formula & space group & method & formation energy [eV/atom] \\
\hline
NaInO₂ & R3̄m & r²SCAN & -1.89 \\